Relaxed structures from a DFT study of interstitial Cl in GaAlSb2 (P-4m2)

They can include metastable forms and reference structures, such as a clean host or a free molecule. Learned potentials proposed many of the starting structures, and made any amorphous part.

A periodic cell (Al12ClGa12Sb24, charge -1), relaxed in DD-RSH-CAM:
49
Lattice="-4.3383 -8.6766 -6.1288 4.3383 -8.6766 6.1288 -8.6766 4.3383 6.1288" pbc="T T T"
Al -6.527 -6.475 -3.101
Sb -2.186 -12.914 -1.61
Sb -6.457 -8.668 -1.59
Sb -2.159 -4.393 -1.619
Sb -6.477 -4.32 -1.575
Sb -2.157 -8.646 -1.325
Ga -4.324 -12.996 -0.033
Ga -0.059 -12.946 -0.049
Ga -8.612 -8.681 -0.04
Ga -8.637 -4.326 -0.018
Ga -4.299 -4.321 -0.049
Ga -4.366 -8.651 0.077
Ga 0.039 -8.637 0.092
Sb -0.075 -15.092 1.465
Sb -4.352 -10.853 1.542
Sb 0.014 -10.833 1.535
Sb -8.582 -6.561 1.511
Sb -4.331 -6.453 1.544
Sb 0.038 -6.445 1.538
Sb -4.33 -2.157 1.495
Sb -0.072 -2.233 1.476
Sb -8.591 -2.085 1.502
Cl -10.852 -4.32 1.698
Al -2.163 -10.83 3.045
Al -2.144 -6.466 3.041
Al -10.846 -6.336 2.999
Al -10.853 -2.298 2.988
Al -2.181 -2.184 3.036
Al 2.167 -10.862 3.066
Al -6.521 -10.843 3.057
Al -6.475 -6.496 3.088
Al -6.468 -2.122 3.053
Sb -6.518 -13.019 4.532
Sb 2.127 -8.656 4.521
Sb -2.173 -8.643 4.545
Sb -6.514 -8.674 4.596
Sb -6.529 -4.301 4.586
Sb -2.187 -4.324 4.599
Sb -6.476 0.033 4.584
Ga -0.011 -8.663 6.09
Ga 4.276 -8.667 6.09
Ga -4.321 -8.631 6.1
Ga -4.363 -4.322 6.123
Ga -8.701 -0.015 6.058
Sb -4.357 -6.487 7.641
Sb -0.013 -6.498 7.619
Sb -4.336 -2.152 7.638
Al -2.176 -6.496 9.146
Al -6.488 -2.105 9.197
